ordered In0.5Ga0.5S0.5Se0.5, freestanding sheet, bilayer, parallel stacking, Se over S
functional: r²SCAN+D3(BJ)
remark: doubtful
E_vac − E_CBM: 4.76 eV

InGaSeTe, sheet, two layers, turned 180°, Te over a hollow
functional: DFT (LDA)
remark: doubtful
E_vac − E_CBM: 4.74 eV

GeC, freestanding sheet, parallel-stacked bilayer, C on top of C
functional: rev-vdW-DF2
E_vac − E_CBM: 3.55 eV

LuLaGeI2, freestanding sheet, bilayer, 180° twist, I on top of Lu
functional: DFT-HSE06
remark: doubtful: the run may have ended in a false, metastable or unconverged electronic or spin state
E_vac − E_CBM: 4.07 eV

VPO3, freestanding sheet, parallel-stacked bilayer with O directly above non-interfacial O
functional: PBE+D3(BJ)
remark: doubtful: the cells may be in different spin or electronic states, so their differences needn't come from the stated change
E_vac − E_CBM: 4.23 eV

BiSbTe3, freestanding sheet, parallel-stacked bilayer, Te on top of Te
functional: PBE+D3(BJ)
E_vac − E_CBM: 4.22 eV

Bi2MnTe4, freestanding sheet, bilayer, parallel stacking, Te over Bi
functional: DFT (LDA)
E_vac − E_CBM: 4.50 eV

InTe, freestanding sheet, 2L, θ = 180°, Te atop Te
functional: PBE+D3
E_vac − E_CBM: 3.95 eV

CdCl2, sheet, two layers, parallel, Cl over a deeper Cl
functional: DFT-HSE06
E_vac − E_CBM: 3.77 eV

ordered GaSe0.5S0.5, freestanding sheet, bilayer, parallel stacking, S over Ga
functional: r²SCAN+D3(BJ)
remark: doubtful
E_vac − E_CBM: 3.66 eV

ordered In0.5Ga0.5S, freestanding sheet
functional: r²SCAN+D3(BJ)
remark: doubtful
E_vac − E_CBM: 4.02 eV

WS2, freestanding sheet, bilayer, parallel stacking, S above a hollow site
functional: DFT-r2SCAN
remark: doubtful
E_vac − E_CBM: 3.98 eV

PtSSe, freestanding sheet, bilayer, parallel stacking, Se over Pt
functional: PBE+D3(BJ)
remark: doubtful
E_vac − E_CBM: 5.30 eV

SnS2, freestanding sheet, 2L, θ = 180°, S atop S
functional: PBEsol+D3(BJ)
E_vac − E_CBM: 5.65 eV

CaCl2, sheet, two layers, parallel, Cl over Cl
functional: PBE+D3(BJ)
E_vac − E_CBM: 2.47 eV

Bi2S3, freestanding sheet
functional: rev-vdW-DF2
E_vac − E_CBM: 5.50 eV